Calculated properties

When CoNi (Pm3̄m, #221) is calculated with DFT-PBEsol, the volume is 11 Å³/atom.
When In4AlAs4Sb (R3m) is calculated with r2SCAN+D4, the volume is 28 Å³/atom.
When Ti₃Mo₂ (R3̄m, #166) (+1% biaxial strain in the (0001) plane) is calculated with MACE-MPA-0 (machine-learned potential), the volume is 16 Å³/atom.
We ran DFT-r2SCAN on NiPt3Co4 (C222) and found that its volume is 13 Å³/atom.
We ran PBEsol+U on Ti3N2O3 (Cmcm) and found that its volume is 12 Å³/atom.
We ran DFT-PBEsol on CsScS2 (R-3m) and found that its volume is 25 Å³/atom.
We ran PET-OMat-S+D3(BJ) (machine-learned potential) on SrZnAsI (R-3m) and found that its volume is 29 Å³/atom.
When Ca₂Cd₃Se₄Te (Cm, #8) (+0.75% uniaxial strain along [100]) is calculated with optB88-vdW, the volume is 26 Å³/atom.